Computed values

Within DFT (r2SCAN), Hf12Al3Sn [P4/mmm] is found to have an average volume of hafnium atoms by Bader partitioning of 19.6 Å^3, an average volume of aluminum atoms by Bader partitioning of 21.4 Å^3 and an average volume of tin atoms by Bader partitioning of 28.3 Å^3.